Q: What does DFT (r2SCAN) give for an In atom (bonded to 5 O; 2.63 Å from the defect) at an O vacancy with one H 3.6 Å away (charge -1; as H on metal; the missing O was bonded to 3 In and 1 Ga; the metals nearest to the vacant site are Ga at 1.3 Å, In at 1.7 Å, In at 2.6 Å, In at 2.6 Å and In at 3.7 Å) in In-Ga-O in the amorphous phase (In:Ga at. ratio 3:1) (remark: not checked against measurements; a learned potential made the glass; metals trap two of the electrons, and in HSE06 such forms are almost never as stable as charge +1; without the cell's charged background, about 0.2 eV higher per unit of positive charge; with the core hole its sign may differ)?
A: The initial-state chemical shift of the In 1s binding energy from its mean in the defect-free film is -0.07 eV and the initial-state In 1s core-level binding energy shift relative to the same atom in the defect-free structure is -0.54 eV.

Q: What does PBEsol on r2SCAN+rVV10 geometries give for FE Hf0.5Zr0.5O2(001) (Pca2_1) between Si-terminated CoSi2(001) plates with no voltage across them (8 cation planes thick, ordered alloy, fluorite-type CoSi2 strained to fit the film, abrupt single-domain model, polarization counted from cubic fluorite, with 1 O added for each outermost cation at its top interface, at the top electrode) (remark: the same calculation in r2SCAN+rVV10 missed its lab check; the electrode is strained by up to 5.1%; an electrode reconstructed; includes any change in the interface's bonding)?
A: The change in electron Schottky barrier height on polarization reversal (P away from minus toward the electrode) is 0.23 eV.

Q: What does r2SCAN on HSE06 geometries give for a defect pair of Al on the Hf site and Ti on the Hf site (Al_Hf–Ti_Hf) in polar orthorhombic hafnium oxide (Pca2_1) (charge 0, spin 1/2, about C1 symmetry, nucleus: O with 1 Al at 2.01 Å, 2 Hf at 2.05 to 2.17 Å and 1 O at 2.26 Å, 2.26 Å from the atom with the most spin) (remark: a lower, rearranged state exists; the electron may be partly the host's own)?
A: The nuclear quadrupole coupling constant of ¹⁷O is -2.92 MHz and the Voronoi spin population of the atom is 0.248 electrons.

Task: estimate the r2SCAN+rVV10 result for the etch step (*N)2SiCl2 + HCl(g) → (*N)SiCl3 + *NH (HCl breaking the Si-N back bond; once the site has reacted with 1 HCl; the site also has a dative bond to *NH2) on (0001) surface of β-Si3N4 terminated by Cl (6.0 nm⁻²) and NH (6.0 nm⁻²) (supercell cross-section 1.50 nm²) (remark: this method missed its lab check on barriers; a barrierless path may exist; a higher saddle may lie on the way; includes the relief of any strain from the step before; other bonds change too; the saddle covers only a later part of the step).
Answer: activation energy relative to the start of the reaction path 4.16 eV and transition-state energy minus the sum of the isolated reactant energies 2.04 eV

Q: What does RPBE//rev-vdW-DF2 give for the reaction of cyclopentadienylzirconium trichloride (ZrCpCl3*) with AlH2* to ZrCpCl2* + AlH2Cl* on Al-terminated D0_23 ZrAl3(110) (remark: the barrier may be too low, as DFT didn't follow the whole path)?
A: The energy barrier measured from the isolated adsorbed reactants is 0.23 eV.

Task: estimate the r2SCAN with HSE06 band edges result for Se on the O site (Se_O) in PbZrO3 (lead zirconate) (Pbam) (Wyckoff 4f site, coordinated by 2 Zr at an average distance of 2.05 Å, chemical potentials of the pure elemental phases) (remark: a lower state may be missing; not checked against measurements).
Answer: defect formation energy with E_F halfway between the VBM and CBM 4.13 eV and defect charge state q (E_F at midgap) 0.00 e

Q: What does DFT-PBEsol give for randomly distributed substitutional Ta on Zr sites in ZrN (zirconium nitride) (Fm-3m) (6% of Zr sites, equivalent to 2.9 per 100 total lattice sites)?
A: The calculated density is 7.82 g/cm³ and the (V − V_perfect)/V_perfect at equal number of lattice sites (uncertainty ≥ 0.5 pp) is -0.8 %.

Q: What does HSE06 on r2SCAN+rVV10 geometries give for a free-standing (001) film of 6 cation layers cut from tetragonal (P42/nmc) ZrO2 (indexed on a 3.6 × 3.6 × 5.2 Å cell, with 1 NH3 taken up on each face per 26 Å² cell) (remark: not checked against measurements; the film left that phase as it relaxed, and what it became depends on the search)?
A: The slab energy in excess of the bulk crystal and free NH3 at 0 K, divided by the total area of both surfaces is 0.483 J/m2 and the energy above the monoclinic bulk (space group P21/c), with NH3 referenced to the free molecule at 0 K is 225.1 meV per cation.